the gas-phase reaction Cu(acac)(C2H4) → Cu(acac) + C2H4 (acac: acetylacetonato) was studied in PBE0-D3(BJ), where its Cu-L bond length in the reactant (L = leaving ligand, bound through C) equals 1.963 Å, its Wiberg-Mayer bond order to the leaving group (total) equals 0.84, its net Bader charge on the leaving group in the reactant equals -0.08 e and its electronic dissociation energy to unrelaxed fragments equals 207 kJ mol⁻¹.